DFT results

Ru2Al3 [I4/mmm], vacancy-assisted Pd migration, Pd substituting for Al together with an Al vacancy as the initial state, whose lowest-energy solute-vacancy complex places Pd on an Ru site / RPBE on r2SCAN geometries (remark: not checked against measurements; the host rearranges differently round the pair and the lone vacancy) / solute–vacancy binding energy (positive = attractive): 0.50 eV